r2SCAN + defect scattering theory gives MoSi2 in I4/mmm (remark: not checked against measurements; this defect holds the excess only above a site fraction of about 6e-09 at 400 °C; only the initial slope, as a whole at.% may add far less; may not be converged with the cell's size; it's magnetic in only some functionals) a residual resistivity per at.% of excess Mo (dilute limit, with Mo on Si's site as the compensating defect) of 39.4 μΩ cm.

PBEsol + defect scattering theory gives cubic AlMo3 in Pm-3n, cubic (remark: not checked against measurements) a residual resistivity per at.% of excess Mo (dilute limit, with Mo on Al's site as the compensating defect) of 41.9 μΩ cm and a residual resistivity per at.% of excess Al (dilute limit, with Al on Mo's site as the compensating defect) of 34.4 μΩ cm.

RPBE + defect scattering theory predicts that Al8Mo3 in C2/m (cell with β = 101°) (remark: not checked against measurements; only the initial slope, as a whole at.% may add far less; may not be converged with the cell's size) has a residual resistivity per at.% of excess Mo (dilute limit, with Mo on Al's site as the compensating defect, at the 4i Al site whose nearest neighbor is Al at 2.68 Å) of 19000 μΩ cm.